Task: estimate the r2SCAN + one-dimensional multiphonon theory with HSE06 coupling result for an interstitial Co atom in 4H-CSi (spin-polarized, total moment 2 μB at charge state +1 and 1 μB at charge state 0, not the lowest-energy structure but a metastable one at charge state +1) (remark: one charge is never the lowest (negative U); from an extrapolated curve; other routes probably dominate; such values missed their lab check badly, and real capture can be far faster).
Answer: electron capture cross-section σ_n at 300 K via direct multiphonon emission, defect charge q = +1 before capture 6.3e-22 cm²

Q: What does HISS give for a Sc-for-In substitution in bixbyite In2O3 [Ia-3, No. 206] (6-coordinate In site, mean In–O bond length 2.19 Å, spin-only moments 1 μB (charge +1) and 0 μB (charge 0)) (remark: such values missed their lab check)?
A: The effective mode energy in charge state +1, one-dimensional +1/0 configuration coordinate is 28 meV, the structural relaxation energy of the q = 0 state from the atomic positions of the q = +1 state is 1.44 eV, the S_HR in charge state 0, from the geometry of charge state +1 is 38, the effective mode energy in charge state 0, one-dimensional +1/0 configuration coordinate is 35 meV and the emission linewidth at 0 K for electron capture by the +1 charge state is 0.54 eV.

Task: estimate the CCSD(T)//ωB97X-D3(BJ) result for the gas-phase dissociative electron attachment e⁻ + GeHCl → GeH + Cl⁻ (remark: not checked against measurements).
Answer: thermodynamic energy threshold E_thr at 0 K 0.45 eV

Q: What does HSE06 give for interstitial Au in HfO2 [Pca21] (remark: a lower state may be missing; the carriers may be the host's own; a further charge may be stable; this method missed its lab check)?
A: The minimum stable charge state is -1 e.

Q: What does ωB97M-V//ωB97X-D3(BJ) give for the gas-phase dissociative ionization e⁻ + RuCpEt(CO)2 → RuCpEt(CO)⁺ + CO + 2 e⁻ (remark: not checked against measurements)?
A: The thermodynamic energy threshold E_thr at 0 K is 8.42 eV.

Task: estimate the RPBE//rev-vdW-DF2 result for the elementary step cyclo[C(CH3)CH2CH2CH2CH2]* → cyclo[C(CH3)CH2CH2CH2CH]* + H* on the Ru(0001) surface (remark: not checked against measurements).
Answer: energy change of the surface reaction, each species adsorbed on its own -0.63 eV

Q: What does transition-state theory on optB88-vdW//r2SCAN+rVV10 give for the reaction [C4H7O]* + RuCp2 → C5H5* + [C4H7O]Ru(C5H5)* (RuCp2 = bis(cyclopentadienyl)ruthenium) at a full inhibitor layer of butanal (bound by butanal → C4H7O* + ½ H2; 5.6 per nm²) on bare TiN(100) (1.78 nm² cell, gas at 10 Pa) (remark: not checked against measurements; from a constrained structure, not a true saddle; with estimated vibrations)?
A: The decadic logarithm of the rate coefficient in s⁻¹ for reaction out of the adsorbed state at 250 °C is -41.5.

Task: estimate the ωB97X-D3(BJ) result for gaseous IrH3⁻ (doublet, anion of: iridium trihydride).
Answer: harmonic wavenumber of normal mode 1 of 6 in order of increasing frequency 419 1/cm, harmonic wavenumber of normal mode 2 of 6 in order of increasing frequency 548 1/cm, harmonic wavenumber of normal mode 3 of 6 in order of increasing frequency 751 1/cm, harmonic wavenumber of normal mode 4 of 6 in order of increasing frequency 1598 1/cm, harmonic wavenumber of normal mode 5 of 6 in order of increasing frequency 2134 1/cm and harmonic wavenumber of normal mode 6 of 6 in order of increasing frequency 2207 1/cm

Task: estimate the rev-vdW-DF2 result for the reaction CCH2CHC* + O* → CCHCHC* + OH* on the Ir(211) surface (remark: this method missed its lab check).
Answer: E_a relative to separately adsorbed reactants 1.23 eV

Task: estimate the RPBE + dilute-defect thermodynamics result for off-center Zr on the Si site in orthorhombic Si2Zr [Cmcm, No. 63] (4c Si position, closest atom Si at 2.39 Å) (remark: not checked against measurements).
Answer: E_f,eff (low T, stoichiometric composition) 3.68 eV

Q: What does PBEsol give for the Σ9 (114)[1-10] symmetric tilt grain boundary in bcc Mo (loaded normal to the GB at 0 K, lateral dimensions fixed, 36-site bicrystal, minimum width 4.5 Å, GB spacing 14 Å, 520 eV cutoff, strain relative to the clean bicrystal length, tension positive)?
A: The stress along the loading direction at 0% strain is 0.2 GPa, the stress along the loading direction at 3% strain is 10.2 GPa, the stress along the loading direction at 6% strain is 18.5 GPa, the stress along the loading direction at 9% strain is 24.8 GPa, the stress along the loading direction at 12% strain is 29.0 GPa and the stress along the loading direction at 13.5% strain is 29.6 GPa.

Q: What does r2SCAN+rVV10 give for an F atom (bonded to Al of the surface) of reacted SF4 (split into S (on Al and Ni), 2 × F (on Al and Ni) and 2 × F (on Al)) on clean (110) surface of NiAl (1.08 nm⁻² coverage) (remark: other products may be lower)?
A: The r(F_ads–Al_surf) is 1.73 Å and the height z (z = 0 at the top heavy atom of the adsorbate-free surface) is 1.4 Å.

Q: What does r2SCAN give for a defect pair of a B-for-Si substitution and an interstitial O atom in zincblende Si0.5Ge0.5 [F-43m, No. 216] (ordered alloy, lowest-energy configuration for each charge state) (remark: not checked against measurements)?
A: The ΔV_rel (q = -1, E_F = E_V) is -4.5 Å³, the defect relaxation volume in charge state -1 at E_F = E_CBM is -1.7 Å³, the (dE_f/dε_∥)_min over orientations, (001) biaxial strain, tension positive, q = -1, E_F = E_VBM is 21 meV/%, the (dE_f/dε_∥)_max over orientations, (001) biaxial strain, tension positive, q = -1, E_F = E_VBM is 36 meV/%, the strain derivative of the defect formation energy for uniaxial stress along [110] (tensile strain positive), charge state -1, E_F at the VBM, minimum over defect orientations is -41 meV/% and the strain coefficient of the formation energy (tension positive) for uniaxial loading along [110] with free lateral relaxation, most positive over orientations, charge -1, Fermi level at E_V is 65 meV/%.

Q: What does r2SCAN+rVV10 give for the reaction Si2H6(g) + H* → SiH3* + SiH4(g) (exchange with a surface group; the molecule's Si atom bonds to the surface group's H atom, and the rest of the molecule stays on the surface) at a surface P atom on (2 × 2) reconstruction of H-covered InP(001) (one H on each dimer, 1.39 nm² cell) (remark: not checked against measurements)?
A: The barrier height ΔE‡ referenced to the adsorbed reactant state is 1.82 eV, the TS energy relative to isolated reactants is 1.35 eV, the transition-state energy relative to the adsorbed products is 1.43 eV and the maximum rise in energy from any state to a later one on the full reaction and desorption profile is 1.82 eV.

Q: What does r2SCAN ΔSCF on r2SCAN+rVV10 geometries give for a C atom (bonded to O and 2 C, and to Si of the surface) of intact adsorbed acetone on clean Si-Co-Si trilayer-terminated CoSi2(111) (0.91 nm⁻² coverage) (remark: its lab check passed, but had no case like this; a bond of the surface opens)?
A: The C 1s core-level binding energy (CLBE, Fermi-level reference, aligned to one measured peak) is 285.06 eV.

Q: What does transition-state theory on rev-vdW-DF2//r2SCAN+rVV10 (no better than guessing on published processes) give for the initial uptake of tricarbonyl(trimethylenemethane)ruthenium after the inhibitor aniline (100 Pa; a layer with a one-molecule gap in each cell wherever it stays) on bare Ru(0001) versus amorphous Al2O3 with 7.2 OH per nm² (precursor at 10 Pa) (remark: this method missed its lab check on sticking probabilities; first steps on ideal surfaces, not a film's selectivity; one patch of a glass that a learned potential made; the limits are for a further step that takes 1 s or no time; the slab has a lower form; this approach missed its lab check on selectivity; uptake on Ru(0001) may be too high)?
A: The lower estimate of log10 of the relative uptake rate, Ru(0001) vs. Al2O3, at T = 150 °C is 9.8, the lower estimate of log10 of the relative uptake rate, Ru(0001) vs. Al2O3, at T = 250 °C is 9.0, the lower estimate of log10 of the relative uptake rate, Ru(0001) vs. Al2O3, at T = 350 °C is 8.5, the upper bound of log_10(r_Ru(0001)/r_Al2O3), r = uptake rate, at 150 °C is 13.6, the upper bound of log_10(r_Ru(0001)/r_Al2O3), r = uptake rate, at 250 °C is 12.2 and the upper bound of log_10(r_Ru(0001)/r_Al2O3), r = uptake rate, at 350 °C is 12.0.

Task: estimate the optB88-vdW//r2SCAN+rVV10 result for the reaction N-H* + SiH3(NiPr2) → N-SiH3* + HNiPr2 (SiH3(NiPr2) = (diisopropylamino)silane) on a-Si3N4 slab terminated by NH2 (4.3 nm⁻²) and NH (4.3 nm⁻²) (surface cell area 1.16 nm²) (remark: r2SCAN+rVV10 missed its lab check on barriers; a lower path may exist; its edge-sharing tetrahedra may be unusually reactive; one patch of a glass that a learned potential made; the slab has a lower form).
Answer: transition-state energy relative to the adsorbed state 1.24 eV and E_TS relative to the separated reactants 0.42 eV

Task: estimate the LDA on r2SCAN+rVV10 geometries result for the (21-30) 180° domain wall in wurtzite Al0.954Sc0.046N (IDB* inversion domain boundary, kinks every 2½ unit cells, wall step by motion of these kinks, one realization of random disorder on 216 sites) (remark: not checked against measurements).
Answer: domain wall energy per unit area 267 mJ/m²

Task: estimate the r2SCAN+SOC + Boltzmann transport result for δ-Al3Pd2 (remark: the same calculation in r2SCAN missed its lab check).
Answer: electron-phonon resistivity at 373 K along [100] 7.38 μΩ-cm, phonon-limited electrical resistivity along c at 373 K 10.5 μΩ-cm and orientationally averaged phonon-limited resistivity at 373 K 8.19 μΩ-cm

Task: estimate the transition-state theory on optB88-vdW//r2SCAN+rVV10 result for the reaction O-H* + HfCp2Cl2 → O-Hf(C5H5)Cl2* + CpH (HfCp2Cl2 = dichlorobis(cyclopentadienyl)hafnium) on Cu2O(100) with 5.6 bridging OH/nm² (model of native copper oxide) (10 Pa gas pressure, 1.43 nm² cell) (remark: r2SCAN+rVV10 missed its lab check on sticking probabilities; with estimated vibrations).
Answer: decadic logarithm of the rate coefficient in s⁻¹ for reaction out of the adsorbed state at 250 °C 1.3

Q: What does r2SCAN give for an isolated 3.08 nm thick (10-10) slab of hexagonal MoP [P-6m2, No. 187] (22 atomic layers thick, different top and bottom surfaces, topmost layer P, current flow along [0001] at 300 K, from projections on atom-centered spheres)?
A: The G_layer/G_total (ballistic, layer 13 from the top, P) is 0.7 %, the G_layer/G_total (ballistic, layer 14 from the top, Mo) is 7.8 %, the G_layer/G_total (ballistic, layer 15 from the top, P) is 0.8 %, the G_layer/G_total (ballistic, layer 16 from the top, Mo) is 7.5 %, the G_layer/G_total (ballistic, layer 17 from the top, P) is 0.6 % and the G_layer/G_total (ballistic, layer 18 from the top, Mo) is 7.8 %.

Task: estimate the r2SCAN result for an In atom (bonded to 5 O; to 6 O without the defect; 2.16 Å from the defect) at an O vacancy (charge 0; the missing O was bonded to 2 In and 2 Zn; nearest metals In at 2.0 Å, In at 2.2 Å, Zn at 2.6 Å, Zn at 3.1 Å and In at 3.7 Å) in amorphous mixed oxide of indium, gallium and zinc in the atomic proportions 2:1:2 (remark: not checked against measurements; a learned potential made the glass; it may ionize in a larger cell; with the core hole its sign may differ).
Answer: initial-state In 1s binding energy relative to the average for indium in the defect-free film 0.10 eV and initial-state contribution to the In 1s binding energy shift, referenced to the same atom with no defect present 0.27 eV

Task: estimate the detailed balance with unit sticking on optB88-vdW//rev-vdW-DF2 result for Cu(P(CH3)3)Cp adsorbed on Al-terminated θ-CuAl2(001) (remark: the same calculation in rev-vdW-DF2 missed its lab check on binding energies).
Answer: log10 k_des (s⁻¹) at 200 °C -2.0, log10 k_des (s⁻¹) at 300 °C 1.4 and log10 k_des (s⁻¹) at 400 °C 3.8

Q: What does TASK on r2SCAN geometries give for crystalline InGaZnO4 (R3m) containing 7.7×10²⁰ cm⁻³ of substitutional Zr on 6.25% of the Zn positions (Ga and Zn on separate crystal planes, periodically arranged neutral dopants, cell fixed to the undoped r2SCAN one, spin-orbit interaction omitted) (remark: not checked against measurements)?
A: The root-mean-square matrix element for electron scattering by dopants, multiplied by the cell volume, at wavevector transfer 0.60 Å⁻¹ and 1.09 eV from the band edge is 16 eV Å³.

Task: estimate the transition-state theory with Eckart tunneling on CCSD(T)//ωB97X-D3(BJ) result for TiCl4 + SiH2Cl2 → Ti(SiHCl2)Cl3 + HCl (silylation, gas phase) (remark: not checked against measurements; its basis overbinds saddles with such heavy atoms, so the barrier is probably too low).
Answer: common logarithm of the high-pressure limiting rate coefficient in cm³ molecule⁻¹ s⁻¹ at 100 °C -42.3, common logarithm of the high-pressure limiting rate coefficient in cm³ molecule⁻¹ s⁻¹ at 200 °C -36.3, common logarithm of the high-pressure limiting rate coefficient in cm³ molecule⁻¹ s⁻¹ at 300 °C -32.4 and common logarithm of the high-pressure limiting rate coefficient in cm³ molecule⁻¹ s⁻¹ at 400 °C -29.6

Task: estimate the LAK on r2SCAN geometries result for an O atom (bonded to 1 Ga and 3 Zn; to 1 Ga and 2 Zn without the defect; 3.44 Å from the defect) at interstitial H (charge -1; as a hydroxyl; nearest metals Zn at 2.4 Å, Zn at 2.5 Å, Zn at 2.6 Å, In at 2.6 Å and Ga at 2.8 Å) in amorphous InGaZnO4 (remark: such values missed their lab check; a learned potential made the glass; it may ionize in a larger cell; metals trap two of the electrons, and in HSE06 such forms are almost never as stable as charge +1).
Answer: NQCC C_Q for ¹⁷O -3.58 MHz

Task: estimate the scalar-relativistic LDA result for a two-atom system of uncharged Au and Tl in free space (lowest-energy state found, with respect to the isolated atoms) (remark: not checked against measurements; lacks spin-orbit coupling, which matters here).
Answer: interatomic potential energy U(r) at r = 1.2 Å 160.4 eV, interatomic potential energy U(r) at r = 1.3 Å 104.4 eV, interatomic potential energy U(r) at r = 1.4 Å 68.08 eV, interatomic potential energy U(r) at r = 1.5 Å 43.55 eV, interatomic potential energy U(r) at r = 1.6 Å 26.80 eV and interatomic potential energy U(r) at r = 1.8 Å 8.504 eV

Q: What does PBE0-D3(BJ)/SMD//B3LYP-D4 with 12 explicit outer waters give for the solution equilibrium [La(H2O)9]^3+ + H3SiO4^- <=> [La(H3SiO4)(H2O)7]^2+ + 2 H2O with water as the solvent (ligand, in any protonation state: silicate) (remark: the same calculation in ωB97M-V/SMD missed its lab check; the method's mean absolute error on like measurements is 2.2 log units)?
A: The log10 K_assoc at T = 25 °C is 3.9.

Q: What does r2SCAN give for a Ga atom (bonded to 4 O; 3.59 Å from the defect) at interstitial H (charge -1; as H on metal; nearest metals Ga at 1.6 Å, Zn at 2.5 Å, Ga at 2.7 Å, In at 2.9 Å and In at 3.3 Å) in amorphous mixed oxide of indium, gallium and zinc in the atomic proportions 1:4:1 (remark: not checked against measurements; a learned potential made the glass; usually not the lowest form at this charge; without the cell's charged background, about 0.2 eV higher per unit of positive charge; with the core hole its sign may differ)?
A: The initial-state Ga 1s binding energy relative to the average for gallium in the defect-free film is -0.07 eV and the initial-state contribution to the Ga 1s binding energy shift, referenced to the same atom with no defect present is -0.09 eV.

Task: estimate the LDA on r2SCAN+rVV10 geometries result for a vacuum-separated Hf0.5Zr0.5O2 (110) slab containing 10 cation layers and constructed from the monoclinic structure (space group P21/c) (layered order with Hf and Zr each on every other plane, no surface passivation) (remark: not checked against measurements).
Answer: surface energy (mean of both faces) 1.64 J/m2, relative energy ΔE referenced to monoclinic P21/c bulk 391.3 meV per cation, bulk energy of the parent phase with respect to monoclinic P21/c bulk 0.3 meV per cation and magnitude of the vacuum-level step across the film 0.05 eV

Task: estimate the LDA on r2SCAN+rVV10 geometries result for a short-circuited SrNbO3/PbZr0.5Ti0.5O3/SrNbO3 (001) capacitor with a tetragonal P4mm film and NbO2-terminated electrodes (17 cation planes thick, ending in PbO, ordered alloy, cubic perovskite SrNbO3 strained to fit the film, abrupt single-domain model) (remark: the same calculation in r2SCAN+rVV10 missed its lab check; sensitive to spin; carriers spilled into the film in r2SCAN+rVV10, so barriers and fields reflect a pinned band edge, not the interface; includes any change in the interface's bonding).
Answer: switching-induced shift of the electron injection barrier (P away from minus toward the electrode) 0.47 eV

Q: What does r2SCAN-D4//ωB97X-D3(BJ) give for the gas-phase ion-pair formation e⁻ + MgH(NMe2) → MgH⁺ + NMe2⁻ + e⁻ (remark: not checked against measurements)?
A: The thermodynamic energy threshold E_thr at 0 K is 9.31 eV.